DFT results

Task: estimate the PET-OMAD-S (machine-learned potential) result for Mg₄O₃Te₅ (R3, No. 146) (remark: doubtful: the cell and its end members may not have kept one structure).
Answer: E_mix (ref. MgO₂ and MgTe₂, both Pa3̄) 60.65 meV/atom